Task: estimate the GGA-PBEsol result for In4Al2As5Sb [Cm] (+2% biaxial strain in the (100) plane).
Answer: elastic strain energy 7.063 meV atom⁻¹ and mean in-plane stress σ∥ (positive = tensile) 2.125 GPa

Q: What does GW (G₀W₀@PBE) give for Li2NiH4 [I4/mmm] (on the lattice of Li2PdH4)?
A: The calculated minimum vertical band gap is 1.832 eV.

Task: estimate the r2SCAN+D3(BJ) result for PAsO4 [Pnma] (-2% biaxial strain in the (100) plane).
Answer: calculated minimum vertical band gap 5.507 eV

Q: What does HSEsol give for GST-124 [R3m]?
A: The calculated band-gap energy is 0.40 eV.

Task: estimate the GW (G₀W₀@PBEsol) result for ZnMgO2 [Pmm2].
Answer: calculated band-gap energy 3.17 eV
In experiments on Mg0.5Zn0.5O (alloy), the band gap is 4.5 eV (film).

Q: What does GGA-PBE give for strontium acetylide-II [C2/c] (-3% uniaxial strain parallel to [001])?
A: The static dielectric constant is 9.4.

Task: estimate the GGA-PBE result for hexagonal ReB2 [P63/mmc] (at 4 GPa).
Answer: N(E) within ~0.2 eV of EF 0.212 states/eV per atom

Q: What does GGA-PBE give for a nanosheet of GeScSbTe4?
A: The avg. NN distance rNN is 2.948 angstrom, the thickness between the outermost atoms is 10.60 angstrom, the unit cell dimension a is 4.236 angstrom and the mean distance d_avg of the 6 nearest atoms from the Sc site is 2.974 angstrom.

Task: estimate the GGA-PBE result for Cd3BaSe4 [Pm-3m].
Answer: E_form -0.69 eV/atom

Task: estimate the HSE06@PBE result for ZrSi2N4 [R3m].
Answer: calculated minimum vertical band gap 3.522 eV

Q: What does r²SCAN give for MgCdIn4Te8 [F-43m]?
A: The D_calc is 5.758 g/cm^3, the avg. NN distance rNN is 2.876 angstrom, the unit cell dimension a is 12.31 angstrom and the mean distance d_avg of the 4 nearest atoms from the Te site is 2.946 angstrom.

Task: estimate the GGA-PBEsol result for Na2TaNbO6 [Amm2].
Answer: D_calc 4.185 g/cm^3, avg. NN distance rNN 1.949 angstrom, unit cell dimension a 5.669 angstrom, unit cell dimension b 7.069 angstrom, c-axis length 8.235 angstrom and mean distance d_avg of the 4 nearest atoms from the Na site 2.273 angstrom

Task: estimate the LDA result for a nanosheet of plumbous oxide (remark: doubtful: the cell isn't fully relaxed).
Answer: calculated minimum vertical band gap 2.709 eV

Task: estimate the GGA-PBEsol result for DyLiSe2 [R-3m].
Answer: magnetic moment per atom 1.25 μB per atom

Q: What does GGA-PBEsol give for FeRhNi2 [R-3m]?
A: The ħω_p (directional average) is 6.078 eV, the intraband plasma frequency ωp (E ∥ ab) is 6.617 eV, the Drude plasma energy ħω_p along the c axis is 4.823 eV, the (ρλ)_avg over directions is 6.686 10⁻¹⁶ Ω m², the in-plane ρ0 × λ (⊥ c) is 5.555 10⁻¹⁶ Ω m² and the ρλ along the c-axis is 11.28 10⁻¹⁶ Ω m².

Task: estimate the LDA result for a sheet of CdPbO2.
Answer: calculated band-gap energy 1.55 eV

Task: estimate the PBEsol+D3 result for ZnGeCl6 [R-3] (on the lattice of ZnSnCl6).
Answer: calculated band-gap energy 1.11 eV

Q: What does SevenNet-l3i5 (machine-learned potential) give for Hg3Mg2S5 [Imm2]?
A: The incompressibility is 47 GPa.

Q: What does GFN1-xTB (tight binding) give for SnSi5C6 [P3m1] (under biaxial strain of -1.5% in the (0001) plane)?
A: The electron band mass is 0.85 m_0.

Task: estimate the GGA-PBE result for GaZn3 [Immm] ((001) biaxial strain, ε∥ = +2%, ε⊥ = 0).
Answer: N(E) within ~0.2 eV of EF 0.300 states/eV per atom, mean carrier speed at the Fermi energy 12.88 10⁵ m/s and mean in-plane stress σ∥ (positive = tensile) 2.743 GPa

Task: estimate the r²SCAN result for LaPd5 [P6/mmm] (-3% biaxial strain in the (0001) plane).
Answer: N(E) within ~0.2 eV of EF 0.660 states/eV per atom, elastic strain energy 27.43 meV atom⁻¹ and mean in-plane stress σ∥ (positive = tensile) -8.696 GPa

Task: estimate the GGA-PBE result for NiCu2Be [P4/mmm].
Answer: calculated band-gap energy 0.00 eV

Task: estimate the GGA-PBEsol result for zinc-blende tantalum(IV) carbide (remark: without LO-TO splitting).
Answer: ω_max(Γ) 635 1/cm

Q: What does GGA-PBE give for Y2GeSiO7 [Cm] (+2% biaxial strain in the (001) plane)?
A: The calculated band-gap energy is 4.44 eV.

Q: What does PET-OMAD-S (machine-learned potential) give for BiNa3Se3 [P213]?
A: The cell volume per atom is 24.8 Å^3/atom.

Q: What does PBE+D3(BJ) give for NbSSe [P-3m1]?
A: The cell volume per atom is 19.2 Å^3/atom.

Q: What does GGA-PBEsol give for NiPt3Ge2Si2 [Pm] (under biaxial strain of -1.5% in the (001) plane)?
A: The first-shell Pt bond distance (max.) is 2.970 angstrom and the lattice strain Δd/d0 of the (001) planes is 1.722 %.

Q: What does rev-vdW-DF2 give for Ga2AsBr [R3m] (under biaxial strain of +0.5% in the (0001) plane)?
A: The unit cell dimension a is 4.065 angstrom, the c-axis length is 23.86 angstrom, the D_calc is 4.294 g/cm^3, the avg. NN distance rNN is 2.568 angstrom, the minimum first-shell coordination distance d_min of Br is 2.761 angstrom and the first-shell Br bond distance (max.) is 2.761 angstrom.

Task: estimate the r²SCAN result for W2Nb2As3P5 [Cm] (-2% uniaxial strain parallel to [010]).
Answer: first-shell W bond distance (max.) 2.984 angstrom and mean transverse strain ε_trans 0.405 %

Q: What does GFN1-xTB (tight binding) give for SnSi3C2Ge2 [Pm] (at p = 5 GPa) (remark: doubtful: it relaxed to a cell whose proportions differ from the given one's by over 8%)?
A: The cell volume per atom is 15.2 Å^3/atom.

Q: What does r²SCAN give for diamond-cubic germanium?
A: The unit cell dimension a is 5.677 angstrom, the D_calc is 5.274 g/cm^3 and the avg. NN distance rNN is 2.458 angstrom.
Measurements on Ge (Fd-3m) find a = 5.66 Å (298 K) and a density of 5.323 g/cm³ (at STP).

Q: What does GW (G₀W₀@PBEsol) give for GeSiC2 [P3m1] (constrained to the SnSiC2 lattice)?
A: The calculated band-gap energy is 2.32 eV.